Within HSE06 on r²SCAN geometries, aluminum-doped R3m InGaZnO4 with a dopant concentration of 3.1×10²¹ cm⁻³ (25% of the indium sites) (Ga/Zn layer-ordered crystal, periodic neutral dopants, pristine r2SCAN cell, no SOC) (remark: not checked against measurements) is found to have a v_doped/v_undoped (conduction band velocity, supercell folding corrected, at the filling level for one electron per dopant) of 0.96, a spectral weight retained by the unfolded CB at the energy that one electron per dopant would fill it to of 95 %, an Al contribution to the conduction band at the energy reached by filling it with one electron per dopant of 1.4 % and a projected weight of the undoped conduction band on the atom to be replaced, at the level one electron per dopant would reach of 5.7 %.

Within TASK on r²SCAN geometries, Be-substituted GaAs (F-43m, 3.7% Be occupancy on the Ga site, 8.1×10²⁰ cm⁻³) (without spin-orbit coupling, periodic arrangement of neutral dopant atoms, undoped bulk r2SCAN cell dimensions) (remark: not checked against measurements) is found to have a Fermi velocity relative to that of the undoped band, corrected for supercell zone folding of 0.98, a spectral weight of the unfolded band at the Fermi surface of 99 %, a Be-derived fraction of the band at the Fermi level EF of 0.7 % and a replaced-atom character of the undoped band at the Fermi surface of 1.0 %.

Zn-substituted InAs (F-43m, 3.7% Zn occupancy on the In site, 6.6×10²⁰ cm⁻³) (neutral dopant repeated periodically, cell clamped at the dopant-free r2SCAN+rVV10 lattice, SO coupling ignored) was studied in LAK on r²SCAN geometries (remark: not checked against measurements), where its Fermi velocity relative to that of the undoped band, corrected for supercell zone folding equals 0.99, its spectral weight of the unfolded band at the Fermi surface equals 98 %, its Zn-derived fraction of the band at the Fermi level EF equals 1.9 % and its replaced-atom character of the undoped band at the Fermi surface equals 1.0 %.

the P6₃mc phase of ZnO with 2.08% of its zinc atoms replaced by germanium (8.8×10²⁰ cm⁻³) (without spin-orbit coupling, periodic arrangement of neutral dopant atoms, undoped bulk r2SCAN cell dimensions) was studied in r2SCAN (remark: not checked against measurements), where its Fermi velocity relative to that of the undoped band, corrected for supercell zone folding equals 0.99, its spectral weight of the unfolded band at the Fermi surface equals 93 %, its Ge-derived fraction of the band at the Fermi level EF equals 2.6 % and its replaced-atom character of the undoped band at the Fermi surface equals 0.9 %.

β-Ga2O3:Sc (C2/m) with [Sc] = 1.6×10²¹ cm⁻³ (4.17% of the Ga sites) (charge-neutral periodic doping, site bonded to 6 oxygen atoms, cell fixed to the undoped r2SCAN lattice, dopant site symmetry m, no spin-orbit interaction) was studied in LAK on r²SCAN geometries (remark: not checked against measurements), where its v_doped/v_undoped (conduction band velocity, supercell folding corrected, at the filling level for one electron per dopant) equals 0.99, its spectral weight retained by the unfolded CB at the energy that one electron per dopant would fill it to equals 97 %, its Sc contribution to the conduction band at the energy reached by filling it with one electron per dopant equals 0.6 % and its projected weight of the undoped conduction band on the atom to be replaced, at the level one electron per dopant would reach equals 2.1 %.

Ge (Fd-3m) with Si on 1.85% of the Ge sites (8.1×10²⁰ cm⁻³) (periodic array of neutral dopants, at the undoped r2SCAN lattice, no spin-orbit coupling, conduction band edge taken at L) was studied in r2SCAN (remark: not checked against measurements), where its v_doped/v_undoped (conduction band velocity, supercell folding corrected, at the filling level for one electron per dopant) equals 0.99, its spectral weight retained by the unfolded CB at the energy that one electron per dopant would fill it to equals 100 %, its Si contribution to the conduction band at the energy reached by filling it with one electron per dopant equals 1.8 % and its projected weight of the undoped conduction band on the atom to be replaced, at the level one electron per dopant would reach equals 1.9 %.

Si3Ge (P-4m2) with C on 12.5% of the Ge sites (1.5×10²¹ cm⁻³) (ordered alloy, periodic array of neutral dopants, at the undoped r2SCAN lattice, no spin-orbit coupling) was studied in r2SCAN (remark: not checked against measurements), where its v_doped/v_undoped (conduction band velocity, supercell folding corrected, at the filling level for one electron per dopant) equals 0.95, its spectral weight retained by the unfolded CB at the energy that one electron per dopant would fill it to equals 88 %, its C contribution to the conduction band at the energy reached by filling it with one electron per dopant equals 4.1 % and its projected weight of the undoped conduction band on the atom to be replaced, at the level one electron per dopant would reach equals 4.4 %.

GaAs (F-43m) with Zn on 3.12% of the Ga sites (6.9×10²⁰ cm⁻³) (periodic array of neutral dopants, at the undoped r2SCAN lattice, no spin-orbit coupling) was studied in LAK on r²SCAN geometries (remark: not checked against measurements), where its Fermi velocity relative to that of the undoped band, corrected for supercell zone folding equals 0.99, its spectral weight of the unfolded band at the Fermi surface equals 95 %, its Zn-derived fraction of the band at the Fermi level EF equals 2.6 % and its replaced-atom character of the undoped band at the Fermi surface equals 0.9 %.

B-substituted SiGe (F-43m, 3.7% B occupancy on the Ge site, 8.7×10²⁰ cm⁻³) (chemically ordered alloy, periodic neutral impurities, r2SCAN lattice of the undoped host, spin-orbit coupling neglected) was studied in r2SCAN (remark: not checked against measurements), where its Fermi velocity relative to that of the undoped band, corrected for supercell zone folding equals 0.99, its spectral weight of the unfolded band at the Fermi surface equals 99 %, its B-derived fraction of the band at the Fermi level EF equals 1.8 % and its replaced-atom character of the undoped band at the Fermi surface equals 2.2 %.

Within TASK on r²SCAN geometries, Al-doped Si (Fd-3m, 3.9×10²⁰ cm⁻³, 0.781 at.% substitutional Al) (without spin-orbit coupling, periodic arrangement of neutral dopant atoms, undoped bulk r2SCAN cell dimensions) (remark: not checked against measurements) is found to have a Fermi velocity relative to that of the undoped band, corrected for supercell zone folding of 0.96, a spectral weight of the unfolded band at the Fermi surface of 90 %, an Al-derived fraction of the band at the Fermi level EF of 2.7 % and a replaced-atom character of the undoped band at the Fermi surface of 0.8 %.

Within HSE06 on r²SCAN geometries, InAs (F-43m) with Bi on 6.25% of the As sites (1.1×10²¹ cm⁻³) (periodic array of neutral dopants, at the undoped r2SCAN+rVV10 lattice, no spin-orbit coupling) (remark: not checked against measurements) is found to have a v_doped/v_undoped (conduction band velocity, supercell folding corrected, at the filling level for one electron per dopant) of 1.01, a spectral weight retained by the unfolded CB at the energy that one electron per dopant would fill it to of 95 %, a Bi contribution to the conduction band at the energy reached by filling it with one electron per dopant of 2.3 % and a projected weight of the undoped conduction band on the atom to be replaced, at the level one electron per dopant would reach of 3.0 %.

Within LAK on r²SCAN geometries, the 3C polytype of SiC (F-43m) with boron substituting for 3.12% of the carbon at a dopant density of 1.5×10²¹ cm⁻³ (without spin-orbit coupling, periodic arrangement of neutral dopant atoms, undoped bulk r2SCAN cell dimensions) (remark: not checked against measurements; its carriers are neither clearly free nor bound) is found to have a band velocity relative to the undoped band's (corrected for the array's band folding, valence band, at the level that one hole per dopant would reach) of 0.97, a surviving spectral weight of the unfolded band (VB, at the energy for 1 hole/dopant) of 61 %, a share of the band on B (valence band, at the level that one hole per dopant would reach) of 15 % and a share of the band on the replaced atom before doping (valence band, at the level that one hole per dopant would reach) of 2.3 %.

Cd-substituted InAs (F-43m, 3.7% Cd occupancy on the In site, 6.6×10²⁰ cm⁻³) (neutral dopant repeated periodically, cell clamped at the dopant-free r2SCAN+rVV10 lattice, SO coupling ignored) was studied in TASK on r²SCAN geometries (remark: not checked against measurements), where its Fermi velocity relative to that of the undoped band, corrected for supercell zone folding equals 0.98, its spectral weight of the unfolded band at the Fermi surface equals 94 %, its Cd-derived fraction of the band at the Fermi level EF equals 3.1 % and its replaced-atom character of the undoped band at the Fermi surface equals 0.9 %.

selenium-doped R3m InGaZnO4 with a dopant concentration of 1.4×10²¹ cm⁻³ (2.78% of the oxygen sites) (crystal with Ga and Zn in separate layers, periodic array of neutral dopants, site beside 1 Ga and 3 Zn, at the undoped r2SCAN lattice, site symmetry m, no spin-orbit coupling) was studied in HSE06 on r²SCAN geometries (remark: not checked against measurements; another form is close in energy, and other methods may prefer it), where its v_doped/v_undoped (conduction band velocity, supercell folding corrected, at the filling level for one electron per dopant) equals 1.01, its spectral weight retained by the unfolded CB at the energy that one electron per dopant would fill it to equals 95 %, its Se contribution to the conduction band at the energy reached by filling it with one electron per dopant equals 1.7 % and its projected weight of the undoped conduction band on the atom to be replaced, at the level one electron per dopant would reach equals 1.2 %.

Within LAK on r²SCAN geometries, InAs (F-43m) with Te on 3.7% of the As sites (6.6×10²⁰ cm⁻³) (periodic array of neutral dopants, at the undoped r2SCAN+rVV10 lattice, no spin-orbit coupling) (remark: not checked against measurements) is found to have a Fermi velocity relative to that of the undoped band, corrected for supercell zone folding of 1, a spectral weight of the unfolded band at the Fermi surface of 99 %, a Te-derived fraction of the band at the Fermi level EF of 1.9 % and a replaced-atom character of the undoped band at the Fermi surface of 1.4 %.

Si3Ge (P-4m2) containing 1.5×10²¹ In atoms/cm³ in place of 4.17% of the Si atoms (ordered alloy, periodic array of neutral dopants, site beside 2 Si and 2 Ge, at the undoped r2SCAN lattice, site symmetry mm2, no spin-orbit coupling) was studied in r2SCAN (remark: not checked against measurements; another form is close in energy, and other methods may prefer it; the mass is rough, as the band is strongly mixed), where its Fermi velocity relative to that of the undoped band, corrected for supercell zone folding equals 0.98.